{"formula": "hexagonal Li₂O₂", "case": "F substituting for O, in equilibrium with the host's decomposition products", "xc": "r2SCAN with HSE06 band edges", "remark": "further charges may be stable", "formation energy at the VBM for charge state 0 [eV]": 1.17, "formation energy at the VBM for charge state -1 [eV]": 2.76}
{"formula": "monoclinic Ag₂TeO₃", "sg": "P2₁/c, no. 14", "case": "Sb substituting for Te, in equilibrium with the host's decomposition products", "xc": "r2SCAN with HSE06 band edges", "formation energy at the VBM for charge state +1 [eV]": 2.25, "formation energy at the VBM for charge state 0 [eV]": 2.16, "formation energy at the VBM for charge state -1 [eV]": 3.14}